| Compound | Space group | Case | Functional | Lowest optical phonon at the zone centre (negative if imaginary) [cm⁻¹] |
|---|---|---|---|---|
| intermetallic CoSn2 | I4/mcm | - | DFT-r2SCAN | 98.74 |
| BiSbSeTe2 | Cm | - | PET-OMat-S+D3(BJ) (machine-learned potential) | 38.51 |
| intermetallic NiAl2 | Immm | biaxial ε_∥ = -1.6%, (001) plane | DFT-PBE | 197.7 |
| LaAgO2 (lanthanum silver oxide) | R-3m | +1% [0001] uniaxial strain | DFT-PBEsol | 86.70 |